zirconium segregated at the Mo(110)∥TiN(001) coincidence interface, A = 0.84 nm² per solute, coincidence lattice of 12:10 surface meshes, azimuthal rotation 26.2°, TiN strained by -1.9% and -4.1% / DFT-PBEsol (remark: not checked against measurements; an idealized interface, with no sites tried inside the TiN) / segregation energy from a substitutional site in bulk Mo (negative if bound) (most stable site) -0.82 eV
W diffusion along the (11-21)[1-100] symmetric tilt grain boundary in hcp Ru / RPBE (remark: the same calculation in r2SCAN missed its lab check) / migration barrier of the pair of substitutional W and a vacancy on Ru sites (along [1-100]) 1.39 eV / migration barrier of the pair of substitutional W and a vacancy on Ru sites (along [11-2-6]) 1.39 eV
amorphous Al2O3 between TiN(001) electrodes with 5.2 more O per nm², Al atom (bonded to 4 O at 1.73 to 1.98 Å; 2.1 Å from the defect's centre; 3.6 Å into the amorphous Al2O3 from the electrode's outer plane) at an O vacancy (2.1 Å into the amorphous Al2O3 from the electrode's outer plane) in a stack / r2SCAN ΔSCF (remark: atoms' shifts narrowly missed their lab check; one small model of the interface; the stack has a lower, rebuilt form; the frozen core made Al's shifts 12% off in test molecules) / core-level Al 2p binding-energy shift (relative to the same atom without the defect) 0.97 eV
α-cristobalite SiO2(101) with 4.9 single silanols per nm², reaction O-Co(C5H5)* + H2 → O-CoH* + CpH (co-reactant's ligand exchange; following O-H* + CoCp2 → O-Co(C5H5)* + CpH; the grafted Co is bonded to one O and one OH of the surface), 1.63 nm² cell / RPBE//r2SCAN+rVV10 (remark: not checked against measurements; its electronic state is in doubt; the reference surface isn't in its lowest form) / adsorption energy before reaction (negative if bound) -0.30 eV / reaction energy (from the separated reactants to the separated products) 1.06 eV / reaction energy (from the separated reactants to the adsorbed products, before desorption) 0.27 eV
the reaction Co(CH2CHCH2)(CO)3* → Co(CH2CHCH2)(CO)2* + CO* on Si-terminated CoSi2(111) precovered with 6.1 Co per nm², 1.49 nm² cell / harmonic transition-state theory on rev-vdW-DF2 (remark: this method missed its lab check on clean surfaces' barriers; a bond is so stretched that an adsorbate may be little more than its pieces; the barrier may be far too high, as the path may not begin at the reactant's lowest pose; may be too fast, as any rise to the separated fragments isn't counted) / log10 of the forward rate constant in s⁻¹ (200 °C) 6.7 / log10 of the forward rate constant in s⁻¹ (300 °C) 7.6 / log10 of the forward rate constant in s⁻¹ (400 °C) 8.3
molybdenum monophosphide (MoP) (P-6m2, No. 187), nitrogen diffusing interstitially, along [001], the slowest diffusion direction / r2SCAN+rVV10 + harmonic transition-state theory on rescaled r2SCAN geometries and vibrations (remark: not checked against measurements; most of the impurity would be trapped at vacancies, so a measured diffusivity would be lower) / log10 of the diffusivity in m²/s (100 °C) -38.6 / log10 of the diffusivity in m²/s (400 °C) -23.9 / log10 of the diffusivity in m²/s (800 °C) -17.2 / activation energy of diffusion (Arrhenius slope at 400 °C) 2.43 eV / log10 of the diffusion prefactor D0 in m²/s (400 °C) -5.7
non-crystalline In-Ga oxide of metal composition In:Ga = 2:1, Ga atom (bonded to 5 O at 1.86 to 2.05 Å), defect-free, melt-quenched sample 8 / r2SCAN with semicore states (remark: such values missed their lab check; a learned potential made the glass) / quadrupole coupling C_Q of ⁷¹Ga -9.4 MHz
non-crystalline InGaZnO4 carrying 6.9 OH per nm² of surface, Ru atom (in a molecule with no bond to the surface; bonded to 10 C) of intact adsorbed RuCp2, surface concentration Γ = 0.86 nm⁻² / r2SCAN ΔSCF on r2SCAN+rVV10 geometries (remark: not checked against measurements; one small patch, and a learned potential made the glass; the surface is metastable, as it has a lower form; less sure for a transition metal in a compound) / core-level Ru 3d5/2 binding-energy shift (relative to Ru bonded to 10 C in gaseous RuCp2) -0.41 eV / initial-state part of the Ru 3d5/2 shift (relative to Ru bonded to 10 C in gaseous RuCp2) 0.47 eV / final-state (screening) part of the Ru 3d5/2 shift (relative to Ru bonded to 10 C in gaseous RuCp2) -0.88 eV
the reactant complex of the gas-phase protolysis RhCl(PF3)2 + HN(CH3)2 → Rh(N(CH3)2)(PF3)2 + HCl, singlet / ωB97X-D3(BJ) / entropy at 298 K and 1 bar relative to the separated reactants -182.0 J/(mol K) / total Hirshfeld charge on the first reactant's atoms -0.23 e
hydroxylated (-111) surface of monoclinic ZrO2 with 4.5 bridging OH groups per nm², band of the Zr-O stretch of O bonded to Mo and Zr (mixed with the antisymmetric Zr-O stretch of O bonded to Mo and three Zr; Mo-O stretch of O bonded to Mo and three Zr; one mode per cell) at the reacting site after the step O-H* + MoO2Cl2 → O-MoO2Cl* + HCl, supercell cross-section 1.3 nm² / DFT-PBEsol (remark: not checked against measurements; the product may have lower forms; less sure, as it couples to atoms that were held; rough, from few k-points) / infrared intensity (per cell, summed over both in-plane directions) 200 km/mol
Ir(hfac)(CO)2 adsorbed on Ir(111) precovered with 5.6 CO per nm², 1.61 nm² cell, hfac: hexafluoroacetylacetonate / RPBE//rev-vdW-DF2 (remark: the same calculation in rev-vdW-DF2 missed its lab check on clean surfaces) / adsorption energy (negative if bound) 2.35 eV / change in adsorption energy from the clean surface (positive if weaker) 2.42 eV
Si vacancy near the interface of a HfO2/SiO2 stack on Si(110), 6.5 Å inside the Si from Si/SiO2 interface 1 (top (110) face of Si), site with 4 bonds to Si / DFT-HSE06 (remark: one site in one model; one charge is only metastable; a nearby site is lower; a lower state of another sort isn't counted; this method missed its lab check) / transition level above valence band of Si (+2/+1) -0.20 eV / transition level below conduction band of Si (+2/+1) 1.33 eV / transition level above valence band of amorphous SiO2 (+2/+1) 3.36 eV / transition level below conduction band of amorphous SiO2 (+2/+1) 4.12 eV / transition level above valence band of amorphous HfO2 (+2/+1) 2.67 eV / transition level below conduction band of amorphous HfO2 (+2/+1) 2.88 eV
the gas-phase ion-pair formation e⁻ + ScH(NEtMe)2 → ScH(NEtMe)⁻ (rearranged) + NEtMe⁺ (rearranged) + e⁻ / r2SCAN-D4//ωB97X-D3(BJ) (remark: not checked against measurements) / thermochemical threshold energy at 0 K 8.36 eV
SrTiO3(001) (tetragonal, SrO-terminated), starting from the bare surface, with 9.9 O per square nanometre exchanged for 2 F apiece, 1.21 nm^2 surface supercell / r2SCAN+rVV10 (remark: a rebuilt layer, which a real surface needn't reach; from a provisional projection) / mean F-Sr ICOHP (added F bonded to 3 Sr) -0.90 eV / mean F-Sr bond order ICOBI (added F bonded to 3 Sr) 0.10
H-terminated Ge(111) (one H per surface Ge atom), etch step (*Ge)3Ge(OH) + H2O(g) + NH3(g) → (*Ge)2Ge(OH)2 + *GeH + NH3(g) (H2O breaking the Ge-Ge back bond, with NH3 as the proton's relay), supercell cross-section 1.25 nm² / r2SCAN+rVV10 / change in the cell's outward dipole (at the transition state, from the surface before the step) 0.25 e Å / Hirshfeld charge of the reacting O atom (at the transition state) -0.31 e / Hirshfeld charge of the reacting N atom (at the transition state) -0.16 e / change in the cell's outward dipole (after the step, with any gaseous product gone, from the surface before the step) -0.05 e Å
copper (Cu) (Fm-3m, No. 225), pair of substitutional Co and S atoms on the Cu sublattice, 2.36 Å pair in a 108-site cell, parent sites 2.53 Å apart, 4 host atoms common to both first shells / DFT-r2SCAN (remark: this method missed its lab check on indium's pairs in Cu and Ag; a lower filling of the d orbitals may be missing) / binding energy (positive if they attract) 0.027 eV
clean Ni(100), etch step HF(g) → F (on 2 Ni) + H (on 2 Ni) (HF breaking its H-F bond), 0.96 nm^2 surface supercell / r2SCAN+rVV10 (remark: not checked against measurements) / activation barrier (from the adsorbed state) 0.09 eV / transition-state energy (relative to the separated reactants) -0.24 eV / reverse barrier 1.16 eV / overall barrier (largest rise from any state to a later one) 0.09 eV
ferroelectric orthorhombic hafnium dioxide, titanium-vacancy pair (TiHf–VO), charge -1, spin 1/2, on the O site with 4 Hf at a mean 2.18 Å, about C1 symmetry, nucleus: O with 1 Ti at 2.09 Å and 3 Hf at 2.15 to 2.27 Å, 2.09 Å from the atom with the most spin / PBEsol on HSE06 geometries (remark: the electron may be partly the host's own; the sign means little, as η is near 1) / quadrupole coupling eQVzz/h of ¹⁷O 0.99 MHz
amorphous Ga2O3, Ga atom (neighbours O at 1.86, 1.86, 1.97 and 2.01 Å; nearest metal Ga at 2.66 Å; 1.8 Å from the defect) at an O vacancy with one H 3.0 Å away (charge 0; as H on metal; the missing O was bonded to 3 Ga; the metals nearest to the vacant site are Ga at 1.2 Å, Ga at 1.8 Å, Ga at 2.5 Å, Ga at 3.1 Å and Ga at 3.2 Å) / DFT-r2SCAN (remark: a learned potential made the glass; this form is never the stable one in HSE06) / net s spin on the atom (in its PAW sphere) 0.021 electrons / net p spin on the atom (in its PAW sphere) 0.030 electrons / net d spin on the atom (in its PAW sphere) 0.020 electrons
amorphous Ga-Zn oxide (Ga:Zn = 1:5), O atom (bonded to 4 Zn at 1.90 to 2.06 Å), defect-free, quenched sample 5 / LAK on r2SCAN geometries (remark: such values missed their lab check; a learned potential made the glass) / quadrupole coupling C_Q of ¹⁷O 2.86 MHz
the aqueous oxidation of the Si-Si bond of Si(OH)-Si at a corner of a ten-atom cage cut from silicon and capped with H, as on a (111) face (a cluster model of silicon) by peracetic acid with HF, 3 further explicit waters, etchant at 1 mol/L, its parts already together, multistep oxidation / ωB97M-V/SMD//B3LYP-D4 (remark: this method missed its lab check) / Gibbs energy of the reactant complex relative to the separated reactants (25 °C) 15.4 kJ/mol / Gibbs energy of the first transition state relative to the separated reactants (Si-O forms and 2 H transfers, 25 °C) 78.1 kJ/mol / Gibbs energy of the intermediate relative to the separated reactants (adduct, 25 °C) 67.2 kJ/mol / Gibbs energy of the second transition state relative to the separated reactants (Si-O forms, Si-Si breaks and O-O breaks, 25 °C) 88.1 kJ/mol / Gibbs energy of the product complex relative to the separated reactants (25 °C) -486.4 kJ/mol
amorphous indium gallium zinc oxide with an atomic ratio of In:Ga:Zn = 4:1:1, O atom (bonded to 4 In; 3.34 Å from the defect) at interstitial H (charge -1; as H on metal; nearest metals Zn at 1.7 Å, In at 1.8 Å, Ga at 2.8 Å, In at 3.3 Å and In at 3.4 Å) / DFT-r2SCAN (remark: not checked against measurements; a learned potential made the glass; usually not the lowest form at this charge; without the cell's charged background, about 0.2 eV higher per unit of positive charge; with the core hole its sign may differ) / initial-state O 1s binding-energy shift (relative to its element's mean in the defect-free film) 0.24 eV / initial-state O 1s binding-energy shift (relative to the same atom without the defect) -0.07 eV
aluminium (Al) (Fm-3m, No. 225), random substitution of aluminum by niobium, c = 2.9/100 per lattice site / DFT-PBEsol / density of states at the Fermi level 0.41 states/(eV atom)
wurtzite aluminium nitride, germanium-vacancy pair (GeAl–VN), charge -3, spin 1/2, about Cs symmetry, nucleus: Ge with 3 Al at 2.34 to 2.37 Å, part of the defect and with the most spin / DFT-HSE06 (remark: the isotropic part lacks core polarization) / principal ⁷³Ge hyperfine value (smallest in size) -354 MHz / principal ⁷³Ge hyperfine value (middle in size) -355 MHz / principal ⁷³Ge hyperfine value (largest in size) -401 MHz